{"compound": "YZrNi4Ga2", "space_group": "P-6m2", "method": "r²SCAN", "mean Bader atomic volume of yttrium [Å³]": 14.9, "mean Bader atomic volume of zirconium [Å³]": 13.6, "mean Bader atomic volume of nickel [Å³]": 15.5, "mean Bader atomic volume of gallium [Å³]": 15.7}
{"compound": "MgPd5", "space_group": "Cmmm", "method": "r²SCAN", "Drude plasma energy ħΩ_p [eV]": 4.78, "v_F,rms [×10⁵ m/s]": 3.49, "product of resistivity and mean free path [×10⁻¹⁶ Ω m²]": 10.1, "ħω_p,min [eV]": 3.98, "plasma frequency along the direction where it is highest [eV]": 5.25, "best-axis ρλ [×10⁻¹⁶ Ω m²]": 8.16}
{"compound": "LaScPt2", "space_group": "Amm2", "method": "r²SCAN", "La–Pt nearest-neighbor distance [Å]": 2.81, "first-neighbor distance r(Pt–Pt) [Å]": 2.90, "Sc–Pt nearest-neighbor distance [Å]": 2.95}
{"compound": "KCrUO6(NO3)", "space_group": "P21/c", "method": "r²SCAN", "mean Bader atomic volume of potassium [Å³]": 20.6, "mean Bader atomic volume of chromium [Å³]": 7.3, "mean Bader atomic volume of uranium [Å³]": 14.7, "mean Bader atomic volume of nitrogen [Å³]": 6.1, "mean Bader atomic volume of oxygen [Å³]": 17.4}
{"compound": "BaGd2Te4", "space_group": "Pnma", "method": "r²SCAN+rVV10 shifted to the HSE06 gap", "calculated absorption onset energy minus bandgap [eV]": 0.53, "lowest photon energy with direct absorption coefficient α_dir ≥ 10 μm⁻¹ [eV]": 2.54, "direct absorption coefficient at 589 nm [per μm]": 1.9, "maximum theoretical PV efficiency for a 0.5-micrometer-thick absorber (direct absorption only) [%]": 17.9}
{"compound": "Y3Ir2AuZn3", "space_group": "P-62m", "method": "r²SCAN", "V_zz at the Y nucleus [×10²¹ V/m²]": 3.64, "EFG asymmetry parameter η at the Y site": 0.87, "V_zz at the Zn nucleus [×10²¹ V/m²]": 1.49, "EFG asymmetry parameter η at the Zn site": 0.36, "magnitude of e²qQ/h at the Zn site [MHz]": 4.38, "highest-frequency Zn NQR line [MHz]": 1.28}
{"compound": "Cs2Mg3H8", "space_group": "C2/m", "method": "HSE06", "calculated band gap [eV]": 3.8}
{"compound": "Y3CoAl3", "space_group": "C2/m", "method": "r²SCAN", "elastic stiffness constant C11 [GPa]": 126, "elastic stiffness constant C12 [GPa]": 49.7, "elastic stiffness constant C13 [GPa]": 34.4, "elastic stiffness constant C22 [GPa]": 80.9, "elastic stiffness constant C23 [GPa]": 57.9, "elastic stiffness constant C33 [GPa]": 134}